{"formula": "indium aluminum selenide (InAlSe₃)", "sg": "C2/m, No. 12", "case": "P = 3 GPa", "xc": "vdW-DF-cx", "average volume per atom [Å³ per atom]": 24.6}
{"formula": "lanthanum yttrium indium oxide (La₃YIn₄O₁₂)", "sg": "Pm, No. 6", "xc": "PBEsol", "directionally averaged hole effective mass (harmonic mean) [m₀]": 1.085, "GH [GPa]": 57.84, "VRH-averaged elastic modulus E [GPa]": 154.3, "Γ-point frequency of the computational cell's topmost phonon branch [cm^-1]": 591.2, "energy relative to the composition-weighted average of LaInO₃ and YInO₃ in their Pnma forms [meV/atom]": 4.809, "Poisson's ratio νH in the Hill approximation": 0.334}
{"formula": "weberite-type La₃O₇Ta", "case": "-1% uniaxial deformation along [010]", "xc": "PBEsol", "remark": "without LO-TO splitting", "top zone-centre optical mode [cm^-1]": 838}
{"formula": "Al₂As₂InP", "sg": "I-4m2, No. 119", "xc": "PET-MAD-S 1.6 (machine-learned potential)", "remark": "doubtful", "average lattice thermal conductivity at 300 K [W/(m·K)]": 22.18, "300 K lattice thermal conductivity (LTC) transverse to the c axis [W/(m·K)]": 25.92, "isotropic average of the lattice thermal conductivity tensor at 300 K in the absence of isotopic disorder [W/(m·K)]": 22.21}